{"compound": "MgZnP2Se6", "space_group": "P21", "method": "r²SCAN+rVV10", "rigidity modulus [GPa]": 18, "elastic modulus [GPa]": 44}
{"compound": "TcIn₁₄SrO₂₄", "space_group": "P1̄", "method": "r2SCAN", "rigidity modulus [GPa]": 62, "elastic modulus [GPa]": 164}
{"compound": "Bi₄TlS₇", "space_group": "P3̄m1", "method": "r²SCAN+rVV10", "rigidity modulus [GPa]": 18, "elastic modulus [GPa]": 46}
{"compound": "Rh₂Sr₃O₉", "space_group": "R3̄c", "method": "r2SCAN", "rigidity modulus [GPa]": 28, "elastic modulus [GPa]": 76}
{"compound": "TcNiAsO₇", "space_group": "P3̄", "method": "r²SCAN+U+rVV10", "rigidity modulus [GPa]": 46, "elastic modulus [GPa]": 114}
{"compound": "ReW₃C₄", "space_group": "Fmm2", "method": "r2SCAN", "rigidity modulus [GPa]": 309, "elastic modulus [GPa]": 743}
{"compound": "Rh₆AlAg₂₄GdF₄₈", "space_group": "P1̄", "method": "r2SCAN", "rigidity modulus [GPa]": 10, "elastic modulus [GPa]": 29}
{"compound": "Y₂Cu₂O₃HSeS", "space_group": "R3̄m", "method": "r²SCAN+D4", "rigidity modulus [GPa]": 34, "elastic modulus [GPa]": 89}
{"compound": "Al₃Ga₆InMg₅Te₂₀", "space_group": "C2", "method": "r2SCAN", "rigidity modulus [GPa]": 16, "elastic modulus [GPa]": 41}
{"compound": "Sr9YV6O26", "space_group": "Pm", "method": "r²SCAN+U", "rigidity modulus [GPa]": 37, "elastic modulus [GPa]": 95}
{"compound": "Ta₅Ti₁₆LiC₁₄O₉", "space_group": "P1", "method": "r2SCAN", "rigidity modulus [GPa]": 174, "elastic modulus [GPa]": 422}
{"compound": "La₂GeSi₃", "space_group": "Imm2", "method": "r2SCAN", "rigidity modulus [GPa]": 33, "elastic modulus [GPa]": 86}
{"compound": "Co₅Tl₂O₁₀", "space_group": "P1̄", "method": "r2SCAN", "rigidity modulus [GPa]": 31, "elastic modulus [GPa]": 81}
{"compound": "Fe₂Sr₂GeO₇", "space_group": "P2₁", "method": "r²SCAN+U", "rigidity modulus [GPa]": 36, "elastic modulus [GPa]": 94}
{"compound": "HfSc₃BaGeN₃", "space_group": "Cmcm", "method": "r2SCAN", "rigidity modulus [GPa]": 50, "elastic modulus [GPa]": 121}
{"compound": "Bi₇IrP₈O₃₂", "space_group": "P1", "method": "r²SCAN+rVV10", "rigidity modulus [GPa]": 50, "elastic modulus [GPa]": 130}